{"compound": "Pd3Zn2", "space_group": "P4/mmm", "method": "r²SCAN", "mean interband ε2 from 800 to 2500 nm": 31}
{"compound": "monoclinic Sr3Pt2P4", "space_group": "C2/m", "method": "r²SCAN", "mean interband ε2 from 800 to 2500 nm": 8.1}
{"compound": "monoclinic Ti4AuSi4", "space_group": "C2/m", "method": "r²SCAN", "mean interband ε2 from 800 to 2500 nm": 37}
{"compound": "rhombohedral ZrNbC2", "space_group": "R-3m", "method": "r²SCAN", "mean interband ε2 from 800 to 2500 nm": 16}
{"compound": "tetragonal Co2NiRh", "space_group": "I4/mmm", "method": "r²SCAN", "mean interband ε2 from 800 to 2500 nm": 48}
{"compound": "orthorhombic YRuSi", "space_group": "Pnma", "method": "r²SCAN", "mean interband ε2 from 800 to 2500 nm": 27}
{"compound": "rhombohedral Sr2Pt7", "space_group": "R-3m", "method": "r²SCAN", "mean interband ε2 from 800 to 2500 nm": 46}
{"compound": "trigonal YScS", "space_group": "P3m1", "method": "r²SCAN", "mean interband ε2 from 800 to 2500 nm": 26}
{"compound": "Sc3Cu4Ge2Si2", "space_group": "Immm", "method": "r²SCAN", "mean interband ε2 from 800 to 2500 nm": 20}
{"compound": "Tc3Ir", "space_group": "P63/mmc", "method": "r²SCAN", "mean interband ε2 from 800 to 2500 nm": 55}
{"compound": "orthorhombic ZrRhSi3", "space_group": "Cmmm", "method": "r²SCAN", "mean interband ε2 from 800 to 2500 nm": 28}
{"compound": "orthorhombic DyPtGe2", "space_group": "Immm", "method": "r²SCAN", "mean interband ε2 from 800 to 2500 nm": 22}
{"compound": "hexagonal Zr6AuSb2", "space_group": "P-62m", "method": "r²SCAN", "mean interband ε2 from 800 to 2500 nm": 33}
{"compound": "monoclinic AgAu4Sn", "space_group": "C2/m", "method": "r²SCAN", "mean interband ε2 from 800 to 2500 nm": 48}
{"compound": "BaPt4Ga2", "space_group": "P42/mnm", "method": "r²SCAN", "mean interband ε2 from 800 to 2500 nm": 26}
{"compound": "tetragonal La2NiIrB2N2", "space_group": "P-4m2", "method": "r²SCAN", "mean interband ε2 from 800 to 2500 nm": 15}